Simulation summary

crystal; symmetry; case; method; result
AlInGa4P4As2; Cm; (010) surface, 17.8 Å film; DFT (PBEsol); "mean distance to the closest neighbouring atom 2.379 Å; geometric slab thickness excluding atomic radii 16.59 Å; closest atom–atom distance 2.332 Å"
monoclinic PdNb₂S₆; C2/m; freestanding sheet, 1L nanosheet; r²SCAN+D3(BJ); E_form -0.94 eV/atom